{"formula": "RhCl(PF₃)₂* + Zn* -> Rh(PF₃)₂* + ZnCl* on Rh (111)", "xc": "harmonic transition-state theory on RPBE//rev-vdW-DF2", "remark": "the saddle is only one stage's, and another may be higher; DFT didn't follow the whole path", "log₁₀(k1/s⁻¹), forward step, per site with θ = 1 for each adsorbed reactant, T = 200 °C": 13.0, "log₁₀(k1/s⁻¹), forward step, per site with θ = 1 for each adsorbed reactant, T = 300 °C": 13.1, "log₁₀(k1/s⁻¹), forward step, per site with θ = 1 for each adsorbed reactant, T = 400 °C": 13.1, "base-10 logarithm of the per-site reverse rate constant in s⁻¹ at 300 °C and unit coverages": 6.9}
{"formula": "surface reaction SiFI₂* → SiI₂* + F* on the Ni-terminated δ-Ni₂Si(100) surface (axes b < a < c)", "xc": "harmonic transition-state theory on r2SCAN+rVV10//rev-vdW-DF2", "remark": "the same calculation in rev-vdW-DF2 missed its lab check on barriers", "log10(kf/s⁻¹) at 200 °C": -5.7, "log10(kf/s⁻¹) at 300 °C": -2.4, "log10(kf/s⁻¹) at 400 °C": -0.1}